DFT results

| Formula | Symmetry | Case | Theory | Strain perpendicular to the (0001) plane [%] |
|---|---|---|---|---|
| ordered Ga₀.₆Al₀.₄P₀.₄Sb₀.₆ | R3m, no. 160 | -0.5% equibiaxial strain in (0001) | HSE | 0.231 |